formula	space group	case	method	lattice thermal conductivity [W m⁻¹ K⁻¹]	lattice contribution to thermal conductivity in the isotopically pure limit [W m⁻¹ K⁻¹]	lattice thermal conductivity of a polycrystal with 100 nm grains [W m⁻¹ K⁻¹]	thermal diffusivity due to phonons [mm²/s]	isochoric volumetric heat capacity [MJ/(m³ K)]	heat-capacity-weighted anharmonic linewidth-to-frequency ratio in percent
gamma-BiB3O6	P21/c	at 300 K	DFT (r2SCAN)	4.1	4.1	3.0	1.6	2.47	1.5